Calculated properties

cubic Hf1 S2 (Pa-3) was studied in PET-MAD-S 1.6 (machine-learned potential) (remark: doubtful: it includes the strain energy of another functional's geometry), where its energy relative to the Fd-3m structure equals 250.1 meV/atom.